Calculated properties

O(2×1)/Mo(110) with threefold-hollow adsorption at θ_O = 0.5, surface Mo atom (bonded to O and 10 Mo, and to C and O of the adsorbate; 1.1 Å below the adsorbate-free surface's top heavy atom; one of 2 alike) beside reacted Mo(CO)6 (split into C5MoO5 (on Mo and O) and CO (on Mo)), at a coverage of 0.89/nm² by r²SCAN ΔSCF on r²SCAN+rVV10 geometries (remark: its lab check passed, but had no case like this; other products may be lower) → core-level Mo 3d5/2 binding energy (from the Fermi level, calibrated to one measured line) 228.08 eV, core-level Mo 3d5/2 binding-energy shift (relative to the substrate's own line) 0.18 eV, initial-state part of the Mo 3d5/2 shift (relative to the substrate's own line) 0.33 eV, final-state (screening) part of the Mo 3d5/2 shift (relative to the substrate's own line) -0.15 eV